GeSi₅ (#44), under an applied pressure of 2 GPa by PET-OMat-S (machine-learned potential) -> lowest zone-centre optic mode frequency (negative when imaginary) 119.3 cm⁻¹
L10 AgAu (#123), +1% (100) biaxial strain by SevenNet-l3i5 (machine-learned potential) -> lowest zone-centre optic mode frequency (negative when imaginary) 87.51 cm⁻¹
N₃NbRuTi (#156) by PET-OMat-S (machine-learned potential) -> lowest zone-centre optic mode frequency (negative when imaginary) 109.2 cm⁻¹
GeSi (#40), under uniaxial strain of +0.8% in the [100] direction by r²SCAN -> lowest zone-centre optic mode frequency (negative when imaginary) 76.34 cm⁻¹